DFT results

cubic AlNbNi₂ [#225] by r²SCAN -> mismatch between the occupied Ni d states and those of Pd 0.58 eV
tetragonal Al₂Os [#139], treated as non-magnetic by r²SCAN -> ΔHf -0.6 eV per atom
rhombohedral Ca₃GeN₃ [#148] by r²SCAN -> total magnetic moment per atom 0.0 μ_B/atom
monoclinic Cl₆HfIn₂ [#14] by r2SCAN+rVV10 -> ΔHf -1.7 eV per atom
monoclinic Br₂CrI₂V [#15] by a study of an altermagnet's splitting in HSE06 (with r2SCAN+U+rVV10's k-mesh correction) -> HSE06-calculated average altermagnetic (AM) splitting of opposite-spin bands 0.044 eV
Cs2MgSn [Cmcm] by r2SCAN with spin-orbit coupling -> VBM spin splitting (r2SCAN) 0.000 meV, r2SCAN Rashba coefficient αR at the valence band maximum 0.00 eV Å, CB-edge spin splitting Δc from r2SCAN 0.000 meV, r²SCAN conduction-band-edge Rashba constant 0.00 eV Å, valley splitting Δv of the valence band edge at the r²SCAN level 0.000 meV
Ca2CoRuO5 [Cc], double counting: fixed, kelvin: 600 by PBEsol+DMFT at 600 K with a fixed double counting, paramagnetic -> charge gap of the paramagnetic DMFT solution 0.0 eV, largest long-lived local moment along one axis in paramagnetic DMFT 2.7 μB, largest equal-time local moment along one axis in DMFT 2.79 μB
ZnBeSe2 [I-42d] by r2SCANh -> calculated lowest direct bandgap 3.71 eV, crystallographic density Dx 4.87 g/cc, energy relative to the most stable decomposition products 10 meV/atom
hexagonal B₄CaRe₃ [#176] by r²SCAN -> total magnetic moment per atom 0.0 μ_B/atom
orthorhombic BiCaLi [#62] by r²SCAN -> crystallographic density Dx 5.44 g/cc, energy relative to the most stable decomposition products -80 meV/atom, cohesive energy 2.95 eV per atom
rhombohedral F₆MnPt [#148] by HSE -> calculated lowest direct bandgap 3.05 eV
monoclinic K₂NaS₃Sb [#9] by HSE -> calculated electronic band gap 3.4 eV
rhombohedral CrLuO₃ [#161] by HSE -> lowering of the HSE06 energy gap when all spins are set parallel 0.43 eV, HSE06 energy gap of the FM spin configuration 4.18 eV
Hg3Te2At2 [I213] by r2SCAN+rVV10 -> ΔHf -0.2 eV per atom
Cs2Fe2O3F2 [R-3c] by r²SCAN -> largest local moment 3.50 μB, saturation magnetisation μ_0M_s 0.00 T, energy gain of the FM state over the most stable alternative spin configuration -420 meV per magnetic atom
2H-AgNiO₂ [#194] by r²SCAN -> crystallographic density Dx 7.29 g/cc, energy relative to the most stable decomposition products -62 meV/atom, cohesive energy 4.11 eV per atom, DOS at the Fermi level 0.38 per eV per atom